- Ti₁₀RhSb₅ [No. 97]: DFT-r2SCAN plasma frequency 1.94 eV, root-mean-square Fermi velocity 1.93 ×10⁵ m/s, product of electrical resistivity ρ and carrier mean free path λ 28.1 ×10⁻¹⁶ Ω m², minimum plasma energy ħω_p 1.29 eV, ħω_p (max) 2.82 eV, ρλ product along the best axis 14.6 ×10⁻¹⁶ Ω m²
- La2AuZn3 [Fmmm]: DFT-r2SCAN plasma frequency 3.70 eV, root-mean-square Fermi velocity 4.01 ×10⁵ m/s, product of electrical resistivity ρ and carrier mean free path λ 16.0 ×10⁻¹⁶ Ω m², minimum plasma energy ħω_p 3.59 eV, ħω_p (max) 3.78 eV, ρλ product along the best axis 15.0 ×10⁻¹⁶ Ω m²
- Ni4Cu [I4/m]: DFT-r2SCAN plasma frequency 5.76 eV, root-mean-square Fermi velocity 3.89 ×10⁵ m/s, product of electrical resistivity ρ and carrier mean free path λ 8.94 ×10⁻¹⁶ Ω m², minimum plasma energy ħω_p 5.66 eV, ħω_p (max) 5.81 eV, ρλ product along the best axis 8.61 ×10⁻¹⁶ Ω m²
- MnPdTe [F-43m]: DFT-r2SCAN plasma frequency 0.40 eV, root-mean-square Fermi velocity 2.62 ×10⁵ m/s, product of electrical resistivity ρ and carrier mean free path λ 872 ×10⁻¹⁶ Ω m²
- Pt5ZnGe [P4/mmm]: DFT-r2SCAN plasma frequency 5.28 eV, root-mean-square Fermi velocity 5.31 ×10⁵ m/s, product of electrical resistivity ρ and carrier mean free path λ 10.5 ×10⁻¹⁶ Ω m², minimum plasma energy ħω_p 4.79 eV, ħω_p (max) 5.50 eV, ρλ product along the best axis 9.95 ×10⁻¹⁶ Ω m²
- CaRh₂Zn₂ [No. 127]: DFT-r2SCAN plasma frequency 3.87 eV, root-mean-square Fermi velocity 5.20 ×10⁵ m/s, product of electrical resistivity ρ and carrier mean free path λ 17.7 ×10⁻¹⁶ Ω m², minimum plasma energy ħω_p 3.52 eV, ħω_p (max) 4.48 eV, ρλ product along the best axis 13.7 ×10⁻¹⁶ Ω m²
- MnPd4Pt [P2/m]: DFT-r2SCAN plasma frequency 4.16 eV, root-mean-square Fermi velocity 2.85 ×10⁵ m/s, product of electrical resistivity ρ and carrier mean free path λ 10.0 ×10⁻¹⁶ Ω m², minimum plasma energy ħω_p 3.52 eV, ħω_p (max) 4.45 eV, ρλ product along the best axis 8.51 ×10⁻¹⁶ Ω m²
- CaZnSi [No. 194]: DFT-r2SCAN plasma frequency 1.54 eV, root-mean-square Fermi velocity 3.61 ×10⁵ m/s, product of electrical resistivity ρ and carrier mean free path λ 92.4 ×10⁻¹⁶ Ω m², minimum plasma energy ħω_p 1.22 eV, ħω_p (max) 1.67 eV, ρλ product along the best axis 91.6 ×10⁻¹⁶ Ω m²
- Y₈Sn₃GeTe₄ [No. 166]: r2SCAN+rVV10 plasma frequency 1.44 eV, root-mean-square Fermi velocity 4.16 ×10⁵ m/s, product of electrical resistivity ρ and carrier mean free path λ 106 ×10⁻¹⁶ Ω m², minimum plasma energy ħω_p 1.39 eV, ħω_p (max) 1.53 eV, ρλ product along the best axis 96.7 ×10⁻¹⁶ Ω m²
- Ba2Au4Ga3Al [P-4m2]: DFT-r2SCAN plasma frequency 4.28 eV, root-mean-square Fermi velocity 5.49 ×10⁵ m/s, product of electrical resistivity ρ and carrier mean free path λ 15.9 ×10⁻¹⁶ Ω m², minimum plasma energy ħω_p 3.53 eV, ħω_p (max) 4.61 eV, ρλ product along the best axis 12.6 ×10⁻¹⁶ Ω m²
- Ni₉Pt₂Sb [No. 123]: DFT-r2SCAN plasma frequency 4.53 eV, root-mean-square Fermi velocity 2.90 ×10⁵ m/s, product of electrical resistivity ρ and carrier mean free path λ 9.83 ×10⁻¹⁶ Ω m², minimum plasma energy ħω_p 4.13 eV, ħω_p (max) 4.73 eV, ρλ product along the best axis 8.70 ×10⁻¹⁶ Ω m²
- ErAl₂Ge₂ [No. 164]: DFT-r2SCAN plasma frequency 5.01 eV, root-mean-square Fermi velocity 8.64 ×10⁵ m/s, product of electrical resistivity ρ and carrier mean free path λ 17.8 ×10⁻¹⁶ Ω m², minimum plasma energy ħω_p 1.84 eV, ħω_p (max) 6.00 eV, ρλ product along the best axis 12.7 ×10⁻¹⁶ Ω m²